Compound  Space group  System  Method  Remark  Result
CeTh2O6  Immm  uniaxial strain ε = +1.6% along [001]  r2SCAN+D4  doubtful  electron band mass 5.79 m₀
AlAgCu2  P2/m  -  PET-OMat-S (machine-learned potential)  -  min. optical phonon freq. at Γ (imag. as negative) 39.93 cm⁻¹
LaYO3  P3m1  -  PBE  -  atomic volume 15.2 A^3/atom
NbTaCs2O6  P4/mmm  -  RPBE  -  electron band mass 0.41 m₀
Mg3Hg2S2Se3  R3m  -  PET-OMat-S (machine-learned potential)  -  atomic volume 26.9 A^3/atom
ScGaN2  R-3m  +3% uniaxial strain along [11-20]  PBEsol  -  calculated energy gap 1.36 eV
Hf2Nb2MoC5  R-3m  -  LDA  -  atomic volume 11.1 A^3/atom
PbSi3C4  P3m1  -  PET-OMat-S (machine-learned potential)  -  enthalpy of formation 0.37 eV per atom
SnGe4SSe4  C2/m  biaxially strained by +0.5% in the (001) plane  rev-vdW-DF2  -  calculated energy gap 0.00 eV
NiPtSi2  Pm  +1.5% shear, axes [100] and [010]  PET-OMat-S (machine-learned potential)  -  E_strained − E_unstrained 0.644 meV atom⁻¹; shearing stress 1.158 GPa
InS  -  2D sheet, with the lattice vectors of InSe  PBE  -  E_vac − E_VBM 6.12 eV
Ga8Se7S  P3m1  -  LDA  -  atomic volume 23.3 A^3/atom
cubic perovskite CsCdF3  Pm-3m  -  PW91  -  calculated energy gap 3.22 eV
AuSbS2  P3m1  under an applied pressure of 2 GPa  PET-MAD-S 1.6 (machine-learned potential)  -  atomic volume 25.0 A^3/atom
MnBaSTe  Pmm2  -  PBE  -  electronic density of states near the Fermi level (within about 0.2 eV) 0.106 states/eV per atom; spin polarization P close to the Fermi level -28.25 %; largest on-site spin moment 4.405 μ_B
Al2GaAsSb2  P3m1  biaxially strained by -2.25% in the (0001) plane  SevenNet-0 (machine-learned potential)  without LO-TO splitting  top zone-centre optical mode 323 cm⁻¹